formula & case & functional & Si-Br Wiberg bond order (bond to the leaving group) & intrinsic atomic orbital charge on the central Si [e] & intrinsic atomic orbital charge on the leaving Br [e] & Si-F Wiberg bond order (new bond) \\
\hline
the intermediate in the aqueous cleavage of the Si-Br bond of Si(SiH3)3-Br (a cluster model of silicon after a halogen's etch) by HF2⁻ & 2 further explicit waters, etchant at 1 mol/L, associative path; at this point: adduct & ωB97M-V/SMD//B3LYP-D4 & 0.24 & 0.45 & -0.70 & 0.46 \\